Computed values

Sn2Pt2S7Te (Cm), neutral vacant sulfur site (site 3 of 5), vs. pure elements, 24 atoms/cell
functional: DFT (LDA)
remark: doubtful: it includes the strain energy of another functional's geometry
formation energy E_f: 1.85 eV

ZrTiSe2Te2 (P3m1), neutral Zr vacancy, 24-atom cell, from the pure elements
functional: rev-vdW-DF2
formation energy E_f: 4.82 eV